Calculated properties

PdAgZnIn (space group F-43m) / r²SCAN / 11 component of the elastic stiffness tensor in Voigt notation 127 GPa / 12 component of the elastic stiffness tensor in Voigt notation 116 GPa / 44 component of the elastic stiffness tensor in Voigt notation 47.0 GPa
BrCe$_{3}$O$_{4}$ (space group Cmcm) / r²SCAN+U / conduction-band effective mass 1.10 m_e
BrInS (space group P2$_{1}$/c) / r²SCAN+rVV10 / effective hole mass for density of states calculations 2.5 m_e / effective valence band density of states (300 K) 9.7e+19 cm^-3 / energy separation between the two highest valence bands 0.05 eV
Cu$_{4}$PdPt$_{7}$ (space group P$\bar{3}$m1) / r²SCAN / total DOS at the Fermi energy calculated with SOC 0.90 per eV per atom
C$_{18}$H$_{20}$O$_{8}$P$_{2}$Pb (space group C2) / r²SCAN+rVV10 / calculated direct band gap with SOC 4.42 eV
BaGeF6 (space group R-3m) / r²SCAN shifted to the HSE06 gap / photon energy hν at the 1 per micron onset of direct absorption 9.12 eV / calculated absorption threshold measured from the band-gap energy 0.47 eV / photon energy hν at the 10 per micron onset of direct absorption 9.65 eV / direct contribution to the absorption coefficient at 589 nm 0.00 per μm / ideal solar conversion efficiency of a 0.5 micron thick PV cell without phonon-assisted absorption 0.0 %
BiPu (space group Fm$\bar{3}$m) / r²SCAN+rVV10 / plasma frequency 1.36 eV / r.m.s. Fermi speed 2.13 ×10⁵ m/s / product of electrical resistivity ρ and carrier mean free path λ 98.0 ×10⁻¹⁶ Ω m²
AgAu$_{2}$Ba (space group R$\bar{3}$m) / r²SCAN / Ba-5d N(E$_{F}$) per eV per Ba atom 0.33 / Ag-4d N(E$_{F}$) per eV per Ag atom 0.025 / Au-5d N(E$_{F}$) per eV per Au atom 0.040
CaLa$_{2}$N$_{4}$Np (space group Fmm2) / r²SCAN / electron DOS mass m$_{de}$ 0.72 m_e / conduction band effective density of states N$_{c}$ at 300 K 1.5e+19 cm^-3 / energy offset of the next same-spin conduction band 0.68 eV / absolute energy difference between the majority- and minority-spin conduction band edges 0.22 eV / effective mass of holes 2.6 m_e / effective hole mass for density of states calculations 4.1 m_e
AlPdPt$_{2}$Zn$_{2}$Zr$_{3}$ (space group Amm2) / r²SCAN / ρλ figure of merit along the worst transport axis 45.2 ×10⁻¹⁶ Ω m²
Al$_{7}$CaZn$_{5}$ (space group Imm2) / r²SCAN / bulk modulus 78 GPa
AlGa$_{2}$La (space group Cmcm) / r²SCAN / reflectance at 450 nm 59 % / reflectance at 550 nm 63 % / reflectance at 633 nm 67 % / reflectance at 650 nm 67 %
Al$_{7}$Pd$_{3}$ (space group Im$\bar{3}$m) / r²SCAN / L* value 81 / redness (a*) 0.00 / yellowness (b*) 2 / CIELAB chroma C* 2
BiPt$_{2}$ (space group C2/m) / r²SCAN / width of the hyperbolic region 0.00 eV / average interband dielectric loss factor ε″ over the 800–2500 nm band 42
CsGe (space group I41/acd) / HSE / calculated smallest direct gap 1.51 eV / calculated band gap in the presence of spin-orbit coupling 1.51 eV
C$_{15}$H$_{12}$Br$_{2}$N$_{2}$ (space group P$\bar{1}$) / r²SCAN+rVV10 / average partial charge on carbon by Bader partitioning 0.11 e / average partial charge on hydrogen by Bader partitioning 0.06 e / average partial charge on nitrogen by Bader partitioning -1.11 e / average partial charge on bromine by Bader partitioning -0.10 e
AgCr$_{2}$Te$_{4}$ (space group Fd$\bar{3}$m) / r²SCAN+rVV10 / 11 component of the elastic stiffness tensor in Voigt notation 74.7 GPa / 12 component of the elastic stiffness tensor in Voigt notation 51.3 GPa / 44 component of the elastic stiffness tensor in Voigt notation 12.8 GPa
AuAsO3 (space group C2/m) / r²SCAN / modulus of rigidity 43.5 GPa / E-modulus 116 GPa / negative ratio of transverse to axial strain 0.34 / density 8.29 g/cc / B 117 GPa / universal anisotropy index A^U 5.3
Mn2C (space group P-31m) / r²SCAN / 400–700 nm absorption cross section per volume of a sphere in water in the small-particle limit 15 μm²/μm³ / 700–1350 nm absorption cross section per volume of a sphere in water in the small-particle limit 5.8 μm²/μm³
IrMgNaO$_{4}$ (space group Imma) / r²SCAN / abs(m$_{spin}$) on Ir (SOC) 0.79 μB
PuNiIr (space group Imma) / r²SCAN / total DOS at the Fermi energy calculated with SOC 1.37 per eV per atom
Fe5Pt (space group P4/mmm) / r²SCAN / unscreened Drude plasma frequency ħω_p 5.81 eV / smallest eigenvalue of the unscreened plasma frequency tensor 5.70 eV / plasmonic quality factor −ε$_{1}$/ε$_{2}$ at 633 nm 0.24 / absorptance averaged over the solar spectrum in the opaque limit 36 % / luminous transmittance of a 10 nm thick film 23 % / average interband dielectric loss factor ε″ over the 800–2500 nm band 32
Bi$_{2}$PdSb$_{2}$Sr$_{4}$ (space group C2/m) / r²SCAN+rVV10 / real part of the dielectric constant at a wavelength of 633 nm 5.7 / ε″(633 nm) 17
Cr2Ni9Ge (space group P4/mmm) / r²SCAN / average partial charge on chromium by Bader partitioning 0.85 e / average partial charge on nickel by Bader partitioning -0.21 e / average partial charge on germanium by Bader partitioning 0.20 e